Computed values

crystal; space group; system; method; remark; pair interaction energy (negative = attractive) [eV]
Pd18Tl2In25; R3m; far pair; CHGNet 0.3.0 (machine-learned potential); -; 0.018
La6Pd9Au3Si2Sb10; P2; far pair; hybrid DFT (HSE06); doubtful: it includes the strain energy of another functional's geometry; -0.087
Al₁₁RhO₁₈; P-1; far configuration; PET-OMat-S (machine-learned potential); -; -0.077
Sn₃Bi₁₂S₁₉Cl₂; Cm; two solute atoms near each other; DFT-LDA; doubtful: it includes the strain energy of another functional's geometry; 0.185
Al₂₇Cu₂Ni₁₆; R3m; far configuration; hybrid DFT (HSE06); doubtful: it includes the strain energy of another functional's geometry; 0.009
Nb₃W₉S₁₆Cl₂Te₆; Cm; far configuration; HISS; doubtful: it includes the strain energy of another functional's geometry; -1.162
Ni₂B₂ClF₉; P1; far configuration; HISS; "not the ground state; doubtful: it includes the strain energy of another functional's geometry"; 0.548
Sr₇CaSb₂As₂; Imma; far configuration; hybrid DFT (HSE06); doubtful: it includes the strain energy of another functional's geometry; -0.041
La₂Nb₂₅C₂₇; I4/mmm; intermediate pair configuration; hybrid DFT (HSE06); doubtful: it includes the strain energy of another functional's geometry; 0.763
Cs₆Pt₃CP₅; P1; two solute atoms near each other; B3LYP; doubtful: it includes the strain energy of another functional's geometry; -2.629
Mg₂Ac₄Ni₂O₁₁N; P4/mmm; intermediate pair configuration; DFT (PBEsol); doubtful: the reference from which the result counts may be unsound; 0.061
Sn₄Si₂Ge₅N; P1; intermediate pair configuration; PET-MAD-S 1.6 (machine-learned potential); doubtful: the cells may differ in a second way, such as a distortion that only some of them made, so their differences needn't come from the stated change; -1.532
Mg₇PbGe₄; C2/m; two solute atoms near each other; PET-OMat-S (machine-learned potential); doubtful: the cells may differ in a second way, such as a distortion that only some of them made, so their differences needn't come from the stated change; -0.169
Ta₆SbAs₈P₃; P1; two solute atoms near each other; SevenNet-0 (machine-learned potential); -; 0.095
Yb₉Si₁₃Ge₂; R3; far configuration; PET-OMat-S (machine-learned potential); -; 0.004
Sr₂TaNb₄CO₈; C2; far configuration; optB88-vdW; doubtful: it includes the strain energy of another functional's geometry; -0.135